First-principles data

With LAK on r2SCAN geometries, we obtain for an O atom (bonded to 1 In and 2 Ga; 2.65 Å from the defect) at an O vacancy holding one H (charge +1; as H on metal; the missing O was bonded to 2 In and 1 Ga; nearest metals Ga at 2.0 Å, In at 2.1 Å, In at 2.7 Å, Ga at 3.0 Å and Zn at 3.3 Å) in amorphous InGaZnO4 of low density (5.53 g/cm³) (remark: such values missed their lab check; a learned potential made the glass) a nuclear quadrupole coupling constant C_Q of ¹⁷O of 5.08 MHz.
Calculations on an O atom (bonded to 2 In and 1 Zn at 1.98 to 2.09 Å) in amorphous In-Ga-Zn oxide (In:Ga:Zn = 2:1:1) (defect-free, quenched sample 2) with r2SCAN with semicore states (remark: such values missed their lab check; a learned potential made the glass) yield a nuclear quadrupole coupling constant C_Q of ¹⁷O of 3.81 MHz.